Calculations on a 2D sheet of InGaS₂ (indium gallium sulfide) (R3m, No. 160) (1 layer) with rev-vdW-DF2 yield a hole effective mass m_h* harmonically averaged over directions of 3.349 m0.
With DFT-PBE, we obtain for a 2D sheet of NbMoReS₆ (niobium molybdenum rhenium sulfide) (Cm, No. 8) (3 layers) a hole effective mass m_h* harmonically averaged over directions of 1.032 m0.
Calculations on Zn₅SSe₂Te₂ (Cm, No. 8) with GLLB-SC (remark: doubtful) yield a hole effective mass m_h* harmonically averaged over directions of 0.260 m0.
Calculations on CdBi₂O₆ (cadmium bismuth oxide) (Pmn2₁, No. 31) with DFT (r2SCAN) (remark: doubtful: the gap is so narrow that the bands may be inverted) yield a hole effective mass m_h* harmonically averaged over directions of 2.507 m0.
With PBE+D3, we obtain for Zn₆TeS₂Se₃ (C2, No. 5) a hole effective mass m_h* harmonically averaged over directions of 0.270 m0 and a mixing energy relative to Zn₂SSe and Zn₂TeSe in the P4̄m2 structure of 4.397 meV per atom.
With DFT-PBE, we obtain for Sc₄O₃Se₂S (C2, No. 5) a hole effective mass m_h* harmonically averaged over directions of 0.622 m0, an arithmetic mean of the Voigt and Reuss shear moduli of 34.11 GPa, a Young's modulus (Voigt–Reuss–Hill average) of 92.26 GPa, a highest zone-center phonon frequency of the computed cell of 413.8 cm⁻¹, a mixing energy relative to Sc₄O₃S₃ and Sc₄O₃Se₃ in the R32 structure of 0.943 meV per atom and a Hill-averaged Poisson ratio of 0.352.
Calculations on WMoO₆ (tungsten molybdenum oxide) (Pm, No. 6) with DFT (LDA) (remark: doubtful) yield a hole effective mass m_h* harmonically averaged over directions of 1.733 m0.
With DFT (LDA), we obtain for In2Sc3GaN6 (Cm) (remark: doubtful) a hole effective mass m_h* harmonically averaged over directions of 2.222 m0.
With DFT (LDA), we obtain for MoW₃S₄Te₄ (Pm, No. 6) a hole effective mass m_h* harmonically averaged over directions of 1.199 m0.
Calculations on CsRbZrCl6 (F-43m) with SCAN (remark: doubtful) yield a hole effective mass m_h* harmonically averaged over directions of 1.851 m0.
Calculations on Ag₄WO₄ (silver tungsten oxide) (I4/mmm, No. 139) with DFT-PBE (remark: doubtful) yield a hole effective mass m_h* harmonically averaged over directions of 0.307 m0.
Calculations on a 2D sheet of SnZnS₂ (tin zinc sulfide) (R3m, No. 160) (2 layers) with GLLB-SC yield a hole effective mass m_h* harmonically averaged over directions of 2.331 m0.